ScAgTe2 (space group P-3m1), (10-10) surface plane, 10.8 Å film; r2SCAN; conduction band minimum below the vacuum level: 4.6 eV
RbK3Na2As2 (space group P3m1), (11-20) surface, 10.6 Å film; LDA; conduction band minimum below the vacuum level: 2.8 eV
MoSSe, sheet; r2SCAN (remark: doubtful); conduction band minimum below the vacuum level: 4.6 eV
EuI2 (europium(II) iodide) (space group Pnma), (001) surface plane, 8.2 Å film; r2SCAN; conduction band minimum below the vacuum level: 3.1 eV
Ca2GeP2 (space group Cmc21), (100) surface, 7.6 Å film; r2SCAN+D3(BJ); conduction band minimum below the vacuum level: 2.5 eV
YHOSe (space group P21/m), (010) surface, 9.9 Å film; HSE06; conduction band minimum below the vacuum level: 1.9 eV
ordered ZnS0.25Se0.75 (space group P3m1), (11-20) surface plane, 9.8 Å film; r2SCAN; conduction band minimum below the vacuum level: 3.5 eV
Po2Bi2S (space group R-3m), sheet, 2 layers; HSEsol; conduction band minimum below the vacuum level: 4.5 eV
Th2S2SeH2, Ce substituting for Th in a sheet, 12.5% Ce; PBEsol (remark: doubtful); conduction band minimum below the vacuum level: 5.9 eV
Ca2MnI6, isolated sheet; HSE12s; conduction band minimum below the vacuum level: 2.6 eV
BaZrO3 (barium zirconate) (space group R-3c), (10-10) surface plane, 5.1 Å film; r2SCAN; conduction band minimum below the vacuum level: 1.1 eV
InGa3Se3S (space group Pm), isolated sheet, 1 layer; TASK (remark: doubtful); conduction band minimum below the vacuum level: 3.3 eV
BeZnSn2As4 (space group I-42m), (100) surface plane, 11.5 Å film; HSE06; conduction band minimum below the vacuum level: 4.2 eV
ZrW2O8 (zirconium tungstate), arsenic at the oxygen position (1-fold site) in a sheet, 1 in 24; r2SCAN (remark: doubtful); conduction band minimum below the vacuum level: 6.1 eV
YBiO2I2, Br substituting for I (next to 1 Bi, 4 I, 4 O and 4 Y) in a sheet, 1 in 8; HISS (remark: doubtful); conduction band minimum below the vacuum level: 4.1 eV
HfSn3S5Se3 (space group Pm), isolated sheet, 2 layers; optB88-vdW; conduction band minimum below the vacuum level: 5.9 eV
Ca2Zr3O8 (space group C2/m), (100) surface plane, 10.5 Å film; r2SCAN; conduction band minimum below the vacuum level: 0.4 eV
Li2O (lithium oxide) (space group P4_2/mnm), (001) surface plane, 12.2 Å film; r2SCAN; conduction band minimum below the vacuum level: 1.4 eV
BiCoO3 (bismuth cobaltite) (space group Pnma), (100) surface plane, 10.9 Å film; PBEsol; conduction band minimum below the vacuum level: 4.7 eV
CaPb2Br6, neutral Pb vacancy in a sheet, 27-atom cell; HISS; conduction band minimum below the vacuum level: 6.4 eV
AgBSe2, (110)-oriented slab, about 8 Å thick (on the ordered crystal's own axes), with S for the outermost Se; sX-LDA; conduction band minimum below the vacuum level: 3.7 eV
Fr2SnI4, (100)-oriented slab, about 12 Å thick (on the ordered crystal's own axes), with Cl for the outermost I; HSE06; conduction band minimum below the vacuum level: 2.7 eV
Cd4MnS4Se (space group I-4), (100) surface plane, 13.8 Å film; HISS; conduction band minimum below the vacuum level: 4.4 eV
MgZn2O3, (10-10) film, about 10 Å thick ({211} on the underlying cubic axes), with Sn for the outermost Zn; LDA; conduction band minimum below the vacuum level: 4.4 eV
Ga4TeSeS2, isolated sheet; r2SCAN (remark: doubtful); conduction band minimum below the vacuum level: 3.9 eV
CdBr2 (cadmium bromide) (space group R-3m), isolated sheet, 1 layer; HSE12s; conduction band minimum below the vacuum level: 3.6 eV
Na4InBr5, (100) film, about 14 Å thick ({310} on the underlying cubic axes), with Ag for the outermost Na; PBEsol; conduction band minimum below the vacuum level: 3.5 eV
K2CuIrH6 (space group P-3m1), (11-20) surface plane, 8.4 Å film; HSEsol; conduction band minimum below the vacuum level: 1.9 eV
Mg2V2O7 (magnesium pyrovanadate) (space group C2/m), (110) surface plane, 5.0 Å film; r2SCAN+D3(BJ); conduction band minimum below the vacuum level: 4.7 eV
KCuO2 (potassium cuprate(III)) (space group Cmcm), (100) surface plane, 4.5 Å film; r2SCAN+D3(BJ)-ATM; conduction band minimum below the vacuum level: 2.1 eV
Li4SrAs2 (space group R-3m), (11-20) surface plane, 8.7 Å film; PBEsol; conduction band minimum below the vacuum level: 2.7 eV
Mg2Pb2SnS5 (space group R-3m), (11-20) surface plane, 3.9 Å film; TASK; conduction band minimum below the vacuum level: 2.1 eV